Computed values

Crystal, Space group, Theory, Result
monoclinic BaMg3Zn2, C2/m, r²SCAN, nearest neighbours (Zn–Zn) 2.52 Å; nearest neighbours (Mg–Zn) 2.77 Å; nearest neighbours (Ba–Zn) 3.60 Å
FrCrF5, Pnma, r²SCAN+U, nearest neighbours (Cr–F) 1.78 Å; nearest neighbours (Fr–F) 3.24 Å
monoclinic CuHg2TeO6, C2/m, r²SCAN+U, nearest neighbours (Te–O) 1.91 Å; nearest neighbours (Cu–O) 1.97 Å; nearest neighbours (Hg–O) 2.15 Å
monoclinic Ta2PdPt6, C2/m, r²SCAN, nearest neighbours (Pt–Pt) 2.66 Å; nearest neighbours (Ta–Pt) 2.71 Å; nearest neighbours (Pd–Pt) 2.76 Å
La2ScAu4Al3, P-4m2, r²SCAN, nearest neighbours (Au–Al) 2.50 Å; nearest neighbours (Sc–Au) 2.71 Å; nearest neighbours (La–Au) 3.38 Å
orthorhombic MnCo2, Cmmm, r²SCAN, nearest neighbours (Co–Co) 2.41 Å; nearest neighbours (Mn–Co) 2.48 Å
monoclinic K2AgPa2Se6, C2/c, r²SCAN+rVV10, nearest neighbours (Ag–Se) 2.71 Å; nearest neighbours (Pa–Se) 2.76 Å; nearest neighbours (K–Se) 3.24 Å
monoclinic Ca2LaIrO6, P2_1/c, r²SCAN, nearest neighbours (Ir–O) 1.94 Å; nearest neighbours (La–O) 2.30 Å; nearest neighbours (Ca–O) 2.31 Å
AgSe2Cl, P21/c, r²SCAN+rVV10, nearest neighbours (Se–Se) 2.31 Å; nearest neighbours (Ag–Cl) 2.54 Å
orthorhombic CdH2SCl2, Cmc2_1, r²SCAN+rVV10, nearest neighbours (H–S) 1.36 Å; nearest neighbours (H–Cl) 2.49 Å; nearest neighbours (Cd–Cl) 2.57 Å
tetragonal Y5MgZn4, P4/mmm, r²SCAN, nearest neighbours (Y–Zn) 3.05 Å; nearest neighbours (Y–Mg) 3.34 Å
trigonal SrMgAg2Al2, P-3m1, r²SCAN, nearest neighbours (Ag–Al) 2.62 Å; nearest neighbours (Mg–Ag) 2.95 Å; nearest neighbours (Sr–Al) 3.52 Å